## ferroelectric orthorhombic hafnium oxide, V_Hf-V_O pair, charge -1, spin 1/2, on the O site with 3 Hf at a mean 2.10 Å, about C1 symmetry, nucleus: Hf with 7 O at 2.03 to 2.25 Å, 2.08 Å from the atom with the most spin
HSE06 results
remark: this charge is never the stable one; the electron may be partly the host's own; the isotropic part lacks core polarization
isotropic hyperfine coupling constant of ¹⁷⁷Hf: -22.4 MHz
¹⁷⁷Hf anisotropic hyperfine parameter b (A∥ = a + 2b): 0.56 MHz